Mg1 O3 Zn2 (Imm2, orthorhombic), uniaxial strain ∥ [001]: +2.4% | rigid-ion Morse (force field) | E$_{strain}$: 0.917 meV atom⁻¹ | uniaxial normal stress (compression negative): 1.124 GPa
F1 N1 Sn2 (Pmn2$_{1}$, orthorhombic), uniaxial strain ∥ [100]: -3% | rev-vdW-DF2 | E$_{strain}$: 4.389 meV atom⁻¹ | uniaxial normal stress (compression negative): -2.309 GPa
CdHgS2 (P3m1), +1.5% biaxial strain in the (0001) plane, other dimensions held | Stillinger-Weber (force field) | E$_{strain}$: 5.264 meV atom⁻¹ | average in-plane normal stress (+ tensile, − compressive): 2.192 GPa
monoclinic hafnia (P2$_{1}$/c, monoclinic), under biaxial strain of -0.5% in the (010) plane | PBEsol | E$_{strain}$: 0.574 meV atom⁻¹ | average in-plane normal stress (+ tensile, − compressive): -1.246 GPa
O4 Si1 Sn1 (Cmmm, orthorhombic), under biaxial strain of +1% in the (001) plane | LDA | E$_{strain}$: 2.593 meV atom⁻¹ | average in-plane normal stress (+ tensile, − compressive): 4.242 GPa
Al8 Ta1 Ti3 (Imm2, orthorhombic), under biaxial strain of -2% in the (010) plane | EAM (force field) (remark: doubtful: it relaxed to a cell whose proportions differ from the given one's by over 8%) | E$_{strain}$: 2.760 meV atom⁻¹ | average in-plane normal stress (+ tensile, − compressive): -1.381 GPa
Ba2 Cu2 P1 Sb1 (P$\bar{6}$m2, hexagonal), under biaxial strain of +2% in the (0001) plane | PBEsol | E$_{strain}$: 6.295 meV atom⁻¹ | average in-plane normal stress (+ tensile, − compressive): 1.935 GPa
Ge1 N4 Si2 (Pm, monoclinic), under biaxial strain of -0.75% in the (100) plane | PBE | E$_{strain}$: 1.625 meV atom⁻¹ | average in-plane normal stress (+ tensile, − compressive): -3.062 GPa
Ir3 La1 (R$\bar{3}$m, rhombohedral), +3% [1$\bar{1}$00] uniaxial strain, lateral dimensions fixed | MACE-MPA-0 (machine-learned potential) (remark: doubtful: the cells may differ in a second way, such as a distortion that only some of them made, so their differences needn't come from the stated change) | E$_{strain}$: 10.28 meV atom⁻¹ | uniaxial normal stress (compression negative): 6.759 GPa
D019 Ti$_{3}$Ga (P6$_{3}$/mmc, hexagonal), +1.5% biaxial strain in (0001), no Poisson relaxation | PET-OMat-S (machine-learned potential) | E$_{strain}$: 5.233 meV atom⁻¹ | average in-plane normal stress (+ tensile, − compressive): 3.577 GPa
Sn2GeTe3 (P-3m1), +2.4% uniaxial strain along [1-100] | PET-OMAD-S (machine-learned potential) | E$_{strain}$: 2.139 meV atom⁻¹ | uniaxial normal stress (compression negative): 0.969 GPa
Ge1 Si3 (C2/m, monoclinic), uniaxial strain ∥ [100]: +0.75% | PBE | E$_{strain}$: 0.588 meV atom⁻¹ | uniaxial normal stress (compression negative): 1.191 GPa